DFT results

HSE06 on r2SCAN geometries predicts that substitutional Ge on the Si site at the C core of the basal 30° Shockley partial dislocation in SiC (silicon carbide) (P63mc, no. 186) (4H polytype, Burgers vector 1/3⟨1-100⟩, line along ⟨11-20⟩, glide plane (0001), core structure: glide set, with its core atoms paired along the line, one defect per 12.3 Å of line) (remark: not checked against measurements) has a most stable charge state at the dislocation core with the Fermi level at mid-gap of 0.00 e and a lowest-formation-energy charge state in the bulk crystal, EF at midgap of 0.00 e.

HSE06 on r2SCAN geometries predicts that As_Ga substitutional defect in the Ga core of a pure-edge Lomer dislocation in GaP (gallium phosphide) (F-43m, no. 216) (Burgers vector 1/2⟨110⟩, line along ⟨110⟩, glide plane (001), core structure: 5/7 ring, one defect per 15.4 Å of line) (remark: not checked against measurements; the crystal between the cell's cores is strongly sheared) has a most stable charge state at the dislocation core with the Fermi level at mid-gap of 2 e, a lowest-formation-energy charge state in the bulk crystal, EF at midgap of 1 e, a (+2/+1) transition level above the bulk valence band maximum for the defect in bulk material of 0.80 eV, a (+1/0) transition level above the bulk valence band maximum for the defect in bulk material of 1.19 eV and a (0/-1) transition level above the bulk valence band maximum for the defect in bulk material of 2.19 eV.

DFT (r2SCAN) gives a single interstitial Au atom in a-Si3N4 (EF halfway between the valence and conduction band edges) (remark: not checked against measurements; a learned potential made the glass; no lower charge was tried; the guest binds to a flaw of the glass in some cells) an energetically favoured charge state of -1 e.

HSE06 on r2SCAN geometries gives an extra Y atom in hydrogenated amorphous silicon, with 10% H (Fermi level at mid-gap) (remark: not checked against measurements; a learned potential made the glass) an energetically favoured charge state of 1 e.

PBEsol on r2SCAN geometries predicts that amorphous SiO2 (densified) containing one interstitial Ga atom (EF halfway between the valence and conduction band edges) (remark: not checked against measurements; the glass is a bond-switching model) has an energetically favoured charge state of 1 e.

DD-PBE0 on r2SCAN geometries gives an interstitial W in organosilicate glass (SiCOH) with a methyl-to-Si ratio of 1 (EF halfway between the valence and conduction band edges) (remark: not checked against measurements; the glass is a bond-switching model; no lower charge was tried) an energetically favoured charge state of 1 e.

HSE06 on r2SCAN geometries predicts that substitutional P on the B site at the As-core 30° Shockley partial in BAs (boron arsenide) (F-43m, no. 216) (Burgers vector 1/6⟨112⟩, line along ⟨110⟩, glide plane (111), core structure: glide set, with its core atoms paired along the line, one defect per 13.5 Å of line) (remark: not checked against measurements) has a most stable charge state at the dislocation core with the Fermi level at mid-gap of 0.00 e, a lowest-formation-energy charge state in the bulk crystal, EF at midgap of 2 e, a +1/0 charge-state transition energy at the dislocation core, referenced to the bulk valence band edge of 0.57 eV, a 0/-1 charge-state transition energy at the dislocation core, referenced to the bulk valence band edge of 1.11 eV, a (+2/+1) transition level above the bulk valence band maximum for the defect in bulk material of 1.01 eV and a (+1/0) transition level above the bulk valence band maximum for the defect in bulk material of 1.43 eV.

DFT (r2SCAN) gives an extra tantalum atom in fluorosilicate glass (SiOF) with F content of 7% (EF halfway between the valence and conduction band edges) (remark: not checked against measurements; the glass is a bond-switching model; no lower charge was tried) an energetically favoured charge state of 0.00 e.